crystal & symmetry & theory & result \\
\hline
Al6P2AsSb3 & P3m1 & PET-OMat-S (machine-learned potential) & average volume per atom 26 A^3/atom \\
Ti$_{2}$TaMo$_{2}$ & R$\bar{3}$m & MACE-MPA-0 (machine-learned potential) & polycrystalline shear modulus in the Voigt-Reuss-Hill approximation 66.50 GPa; E$_{Hill}$ 178.6 GPa; C11 272.9 GPa; C12 141.0 GPa; C13 152.6 GPa; C33 267.3 GPa \\